Simulation summary

r²SCAN run on a-InGaZnO4 (cooling rate 3 K/ps), O atom (bonded to 2 Ga and 1 Zn; 3.20 Å from the defect) at an O vacancy (charge 0; the missing O was bonded to 1 Ga and 2 Zn; nearest metals Ga at 1.4 Å, Zn at 1.8 Å, Zn at 1.9 Å, Ga at 2.9 Å and Ga at 3.0 Å) (remark: such values missed their lab check; a learned potential made the glass; the sign means little, as η is near 1) finished: C_Q(¹⁷O) = 5.07 MHz, asymmetry parameter of the nuclear quadrupole interaction = 0.92
HSE06 on r²SCAN geometries run on amorphous In-Ga-Zn-O (In:Ga:Zn = 1:1:4), O atom (bonded to 1 Ga and 3 Zn; 2.79 Å from the defect) at an O vacancy holding one H (charge -1; as H on metal; the missing O was bonded to 1 In and 3 Zn; nearest metals Ga at 1.5 Å, In at 1.8 Å, Zn at 2.5 Å, Zn at 2.6 Å and Zn at 3.3 Å) (remark: such values missed their lab check; a learned potential made the glass; metals trap two of the electrons, and in HSE06 such forms are almost never as stable as charge +1) finished: C_Q(¹⁷O) = 2.82 MHz
LAK on r²SCAN geometries run on amorphous In-Ga-Zn oxide (In:Ga:Zn = 3:1:2), O atom (bonded to 1 In, 1 Ga and 1 Zn at 1.80 to 2.14 Å), defect-free, quenched sample 3 (remark: such values missed their lab check; a learned potential made the glass) finished: C_Q(¹⁷O) = 4.58 MHz
LAK on r²SCAN geometries run on amorphous In-Ga-Zn-O (In:Ga:Zn = 1:1:2), O atom (bonded to 3 In and 1 Zn; 2.79 Å from the defect) at an O vacancy holding two H (charge +2; as one H on metal and a hydroxyl; the missing O was bonded to 3 In and 1 Zn; nearest metals Zn at 1.9 Å, In at 2.0 Å, In at 2.3 Å, In at 2.9 Å and Zn at 3.7 Å) (remark: such values missed their lab check; a learned potential made the glass) finished: C_Q(¹⁷O) = 2.90 MHz
HSE06 on r²SCAN geometries run on a-InZnO (In:Zn = 1:3), O atom (bonded to 1 In and 3 Zn at 1.96 to 2.10 Å), quenched sample no. 2, free of defects (remark: such values missed their lab check; a learned potential made the glass) finished: C_Q(¹⁷O) = 3.60 MHz
r²SCAN run on amorphous In-Ga-Zn-O (In:Ga:Zn = 2:2:1), O atom (bonded to 1 Ga and 2 Zn at 1.85 to 2.01 Å), quenched sample no. 2, free of defects (remark: such values missed their lab check; a learned potential made the glass; the sign means little, as η is near 1) finished: C_Q(¹⁷O) = -4.53 MHz, asymmetry parameter of the nuclear quadrupole interaction = 0.91
LAK on r²SCAN geometries run on amorphous In-Ga-Zn-O (In:Ga:Zn = 1:3:6), O atom (bonded to 1 In, 1 Ga and 2 Zn; 2.61 Å from the defect) at an O vacancy holding one H (charge +1; as H on metal; the missing O was bonded to 1 In, 2 Ga and 1 Zn; nearest metals Ga at 1.8 Å, Zn at 1.9 Å, In at 2.6 Å, Ga at 2.9 Å and Ga at 3.3 Å) (remark: such values missed their lab check; a learned potential made the glass; includes a lasting rearrangement of the glass) finished: C_Q(¹⁷O) = 4.82 MHz
HSE06 on r²SCAN geometries run on amorphous Ga2O3, O atom (bonded to 3 Ga; 3.16 Å from the defect) at an O vacancy holding two H (charge +2; as one H on metal and a hydroxyl; the missing O was bonded to 3 Ga; nearest metals Ga at 1.8 Å, Ga at 1.8 Å, Ga at 2.6 Å, Ga at 3.1 Å and Ga at 3.5 Å) (remark: such values missed their lab check; a learned potential made the glass) finished: C_Q(¹⁷O) = 6.97 MHz
LAK on r²SCAN geometries run on amorphous In-Ga-Zn-O (In:Ga:Zn = 5:1:6), O atom (bonded to 2 In and 2 Zn; 3.12 Å from the defect) at an O vacancy (charge +2; the missing O was bonded to 1 In and 3 Zn; nearest metals Zn at 1.8 Å, Zn at 2.4 Å, Zn at 2.5 Å, Zn at 2.9 Å and In at 3.2 Å) (remark: such values missed their lab check; a learned potential made the glass) finished: C_Q(¹⁷O) = -1.99 MHz
LAK on r²SCAN geometries run on glassy In2O3, O atom (bonded to 4 In; 3.94 Å from the defect) at an O vacancy (charge 0; the missing O was bonded to 4 In; nearest metals In at 1.6 Å, In at 1.8 Å, In at 2.4 Å, In at 2.5 Å and In at 3.7 Å) (remark: such values missed their lab check; a learned potential made the glass; the sign means little, as η is near 1) finished: C_Q(¹⁷O) = 1.42 MHz
r²SCAN run on amorphous In-Ga-Zn-O (In:Ga:Zn = 3:2:1), O atom (bonded to 1 In, 1 Ga and 1 Zn at 1.85 to 2.16 Å) (the lower in coupling of 2 such), quenched sample no. 1, free of defects (remark: such values missed their lab check; a learned potential made the glass) finished: C_Q(¹⁷O) = 5.56 MHz, asymmetry parameter of the nuclear quadrupole interaction = 0.41
r²SCAN run on amorphous In-Ga-Zn oxide (In:Ga:Zn = 4:2:3), O atom (bonded to 2 In and 2 Zn at 1.93 to 2.47 Å), defect-free, quenched sample 6 (remark: such values missed their lab check; a learned potential made the glass) finished: C_Q(¹⁷O) = 4.22 MHz, asymmetry parameter of the nuclear quadrupole interaction = 0.49
r²SCAN run on amorphous In-Zn oxide (In:Zn = 1:5), O atom (bonded to 2 In and 2 Zn at 1.97 to 2.35 Å), defect-free, quenched sample 2 (remark: such values missed their lab check; a learned potential made the glass) finished: C_Q(¹⁷O) = -2.07 MHz, asymmetry parameter of the nuclear quadrupole interaction = 0.69
HSE06 on r²SCAN geometries run on amorphous In-Ga-Zn oxide (In:Ga:Zn = 1:3:2), O atom (bonded to 1 In and 2 Ga at 1.84 to 2.14 Å) (the higher in coupling of 2 such), defect-free, quenched sample 5 (remark: such values missed their lab check; a learned potential made the glass) finished: C_Q(¹⁷O) = 6.47 MHz
r²SCAN with semicore states run on amorphous In-Ga-Zn-O (In:Ga:Zn = 10:1:1), O atom (bonded to 4 In at 2.15 to 2.26 Å), quenched sample no. 4, free of defects (remark: such values missed their lab check; a learned potential made the glass) finished: C_Q(¹⁷O) = 2.14 MHz
HSE06 on r²SCAN geometries run on a-GaZnO (Ga:Zn = 1:5), O atom (bonded to 1 Ga and 3 Zn; 3.09 Å from the defect) at an O vacancy (charge +2; the missing O was bonded to 4 Zn; nearest metals Zn at 1.9 Å, Zn at 2.4 Å, Zn at 2.7 Å, Zn at 2.8 Å and Ga at 3.1 Å) (remark: such values missed their lab check; a learned potential made the glass; includes a lasting rearrangement of the glass) finished: C_Q(¹⁷O) = 2.10 MHz
HSE06 on r²SCAN geometries run on a-GaZnO (Ga:Zn = 1:1), O atom (bonded to 4 Ga at 1.92 to 2.14 Å), quenched sample no. 2, free of defects (remark: such values missed their lab check; a learned potential made the glass) finished: C_Q(¹⁷O) = 3.50 MHz
LAK on r²SCAN geometries run on amorphous In-Ga-Zn-O (In:Ga:Zn = 3:1:1), O atom (neighbours Ga at 1.86 Å (which has 4 O), In at 2.12 Å (5 O), In at 2.37 Å (6 O); 2.2 Å from the defect) at an O vacancy (charge +2; the missing O was bonded to 2 In and 1 Ga; nearest metals Ga at 1.9 Å, In at 2.2 Å, In at 2.2 Å, In at 3.4 Å and In at 3.8 Å) (remark: such values missed their lab check; a learned potential made the glass; includes a lasting rearrangement of the glass) finished: C_Q(¹⁷O) = 4.61 MHz, asymmetry parameter of the nuclear quadrupole interaction = 0.56
HSE06 on r²SCAN geometries run on amorphous In-Ga-Zn oxide (In:Ga:Zn = 2:1:2), O atom (bonded to 2 In and 2 Zn; 3.17 Å from the defect) at an O vacancy holding one H (charge +1; as H on metal; the missing O was bonded to 1 In, 1 Ga and 1 Zn; nearest metals Ga at 1.6 Å, Zn at 2.0 Å, In at 2.4 Å, Zn at 3.5 Å and Zn at 3.7 Å) (remark: such values missed their lab check; a learned potential made the glass; the sign means little, as η is near 1) finished: C_Q(¹⁷O) = 1.83 MHz
r²SCAN run on amorphous In-Ga-Zn-O (In:Ga:Zn = 2:1:3), O atom (bonded to 2 In and 1 Ga; 3.68 Å from the defect) at interstitial H (charge -1; as H on metal; nearest metals Zn at 1.6 Å, Zn at 1.9 Å, Zn at 2.8 Å, Zn at 3.0 Å and In at 3.1 Å) (remark: such values missed their lab check; a learned potential made the glass; the structure isn't a minimum in HSE06; usually not the lowest form at this charge) finished: C_Q(¹⁷O) = 4.58 MHz, asymmetry parameter of the nuclear quadrupole interaction = 0.60
r²SCAN run on amorphous In-Ga-Zn-O (In:Ga:Zn = 2:1:1), O atom (bonded to 3 In and 1 Ga; 2.96 Å from the defect) at interstitial H (charge -1; as H on metal; nearest metals In at 1.7 Å, In at 2.1 Å, Zn at 2.5 Å, In at 3.2 Å and In at 3.4 Å) (remark: such values missed their lab check; a learned potential made the glass; usually not the lowest form at this charge; includes a lasting rearrangement of the glass) finished: C_Q(¹⁷O) = 2.32 MHz, asymmetry parameter of the nuclear quadrupole interaction = 0.46
LAK on r²SCAN geometries run on amorphous In-Ga-Zn oxide (In:Ga:Zn = 1:4:1), O atom (bonded to 2 In and 2 Ga at 1.95 to 2.29 Å), defect-free, quenched sample 2 (remark: such values missed their lab check; a learned potential made the glass) finished: C_Q(¹⁷O) = -2.55 MHz
HSE06 on r²SCAN geometries run on amorphous In-Ga-Zn-O (In:Ga:Zn = 2:3:1), O atom (of a hydroxyl; neighbours Zn at 2.02 Å (which has 5 O), In at 2.29 Å (5 O), In at 2.34 Å (4 O); H at 0.985 Å; 0.99 Å from the defect) at interstitial H (charge -1; as a hydroxyl; nearest metals Zn at 2.4 Å, In at 2.5 Å, In at 2.5 Å, In at 2.6 Å and In at 2.9 Å) (remark: such values missed their lab check; a learned potential made the glass; metals trap two of the electrons, and in HSE06 such forms are almost never as stable as charge +1; includes a lasting rearrangement of the glass) finished: C_Q(¹⁷O) = -4.90 MHz, asymmetry parameter of the nuclear quadrupole interaction = 0.54
LAK on r²SCAN geometries run on a-InZnO (In:Zn = 1:1), O atom (bonded to 2 In and 2 Zn at 1.99 to 2.16 Å), quenched sample no. 4, free of defects (remark: such values missed their lab check; a learned potential made the glass) finished: C_Q(¹⁷O) = 3.25 MHz